clean ruthenium (0001) versus OH-terminated amorphous SiO2 (4.1 OH/nm²), initial uptake of RuO4 after the inhibitor 2,2,6,6-tetramethyl-3,5-heptanedione (enol) (100 Pa; a layer with a one-molecule gap in each cell wherever it stays), P_prec = 10 Pa | transition-state theory on r²SCAN+rVV10 (no better than guessing on published processes) (remark: this method missed its lab check on sticking probabilities; first steps on ideal surfaces, not a film's selectivity; one patch of a glass that a learned potential made; the slab has a lower form; this approach missed its lab check on selectivity; uptake on Ru(0001) is rough; uptake on SiO2 is rough) | log10 of the uptake rate ratio of Ru(0001) to SiO2 at 250 °C: 3.0